[r2SCAN] monoclinic potassium tantalum selenide (K4Ta2Se9) in P2_1/c, No. 14: magnetic moment = 0.00 μ_B/atom
[r2SCAN] hcp Mg: magnetic moment = 0.00 μ_B/atom
[r2SCAN] rhombohedral CaPbCdHfO6 in R3, No. 146: magnetic moment = 0.00 μ_B/atom
[r2SCAN] rhombohedral copper gold silicide (Cu56Au12Si9) in R-3, No. 148: magnetic moment = 0.00 μ_B/atom
[r2SCAN] rhombohedral yttrium bismuth scandium oxide (Y2BiScO6) in R-3, No. 148: magnetic moment = 0.00 μ_B/atom
[r2SCAN] orthorhombic V3Ni10Cu5Pb2 intermetallic in Amm2, No. 38: magnetic moment = 0.00 μ_B/atom
[r2SCAN] ThRu2P2 in Pnma: magnetic moment = 0.00 μ_B/atom
[r2SCAN+rVV10] trigonal Na5TlC12(BH4)2 in P-3m1, No. 164: magnetic moment = 0.00 μ_B/atom
[r2SCAN+rVV10] monoclinic CdC2O4 in P2_1/c, No. 14: magnetic moment = 0.00 μ_B/atom
[r2SCAN+rVV10] orthorhombic BSe in Cmc2_1, No. 36: magnetic moment = 0.00 μ_B/atom
[r2SCAN+rVV10] HgCd2ZnTe4 in P-4m2: magnetic moment = 0.00 μ_B/atom
[r2SCAN+rVV10] K9Hg5TlTe5 in I-4: magnetic moment = 0.00 μ_B/atom
[r2SCAN] tetragonal thorium silicide (Th3Si2) in P4/mbm, No. 127: magnetic moment = 0.00 μ_B/atom
[r2SCAN] NaCu3Zr2O6 in C2/m: magnetic moment = 0.00 μ_B/atom
[r2SCAN] CdCoO2 in R-3m: magnetic moment = 0.00 μ_B/atom
[r2SCAN] tetragonal Tl2SiO3 in P4/n, No. 85: magnetic moment = 0.00 μ_B/atom
[r2SCAN] cubic LuMn26Co27 intermetallic in Pm-3m, No. 221: magnetic moment = 2.13 μ_B/atom
[PBEsol] monoclinic Ti9Si5Te2 in P2_1/c, No. 14: magnetic moment = 0.00 μ_B/atom
[r2SCAN] CaY4N4 in P2/m (remark: the magnetic order is undecided): magnetic moment = 0.04 μ_B/atom
[r2SCAN] orthorhombic rubidium tantalum sulfide (RbTa2S4) in Pmmn, No. 59: magnetic moment = 0.00 μ_B/atom
[r2SCAN+rVV10] tetragonal rubidium magnesium tin selenide (Rb2MgSnSe4) in I-42m, No. 121: magnetic moment = 0.00 μ_B/atom
[r2SCAN+rVV10] rhombohedral scandium telluride (Sc2Te3) in R-3, No. 148: magnetic moment = 0.00 μ_B/atom
[r2SCAN+rVV10] triclinic CsSc17Hf5Se24S12 in P1, No. 1: magnetic moment = 0.00 μ_B/atom
[r2SCAN+rVV10] tetragonal calcium magnesium ruthenium oxide (Ca3Mg2RuO3) in P4/nmm, No. 129 (remark: the magnetic order is undecided): magnetic moment = 0.03 μ_B/atom
[r2SCAN] rhombohedral NaSrZnSiC6 in R3m, No. 160: magnetic moment = 0.00 μ_B/atom
[vdW-DF-cx] orthorhombic Pd8Cu7In3 intermetallic in Cmmm, No. 65: magnetic moment = 0.00 μ_B/atom
[r2SCAN+rVV10] defect chalcopyrite ZnAl2Te4: magnetic moment = 0.00 μ_B/atom
[r2SCAN+D4] Ho3N2 in P-3m1 (remark: 4f moments left out): magnetic moment = 0.00 μ_B/atom
[r2SCAN+rVV10] monoclinic Sr3TeS2 in C2/m, No. 12: magnetic moment = 0.00 μ_B/atom
[r2SCAN] trigonal platinum gallium silicide (Pt2Ga2Si) in P-3m1, No. 164: magnetic moment = 0.00 μ_B/atom
[r2SCAN] tetragonal aluminum fluoride (Al2F7) in I-4m2, No. 119: magnetic moment = 0.00 μ_B/atom
[r2SCAN+rVV10] Ag7MnGaSn3Te4Se8 in P1: magnetic moment = 0.00 μ_B/atom